Calculated properties

With rVV10, we obtain for the (100) surface plane of PdTa (P4/nmm, no. 129) (8.2 Å thick layer) (remark: doubtful: it includes the strain energy of another functional's geometry) a surface energy σ of 2.63 J/m2.